Calculated properties

With HISS, we obtain for interstitial oxygen near the interface between amorphous HfO₂ and the underlying amorphous InGaZn₄O₇ (1.9 Å from interface 1 in a-HfO₂, coordinated by 2 Hf and 1 O in the +2 charge state and by 4 Hf in the -2 charge state) (remark: one site in one model; shallow levels aren't counted) a stable charge with the Fermi level at the VBM of amorphous InGaZn4O7 of 2 e and a stable charge with the Fermi level at the CBM of amorphous InGaZn4O7 of -2 e.
Calculations on near-interface oxygen vacancy in a-Al₂O₃/a-InGaZn₄O₇ (in the amorphous Al₂O₃, 0.1 Å away from interface 1) with HISS (remark: one site in one model; shallow levels aren't counted; a nearby site is lower; a lower state of another sort isn't counted; a lower structure may be missing) yield a stable charge with the Fermi level at the VBM of amorphous InGaZn4O7 of 2 e and a stable charge with the Fermi level at the CBM of amorphous InGaZn4O7 of 0.00 e.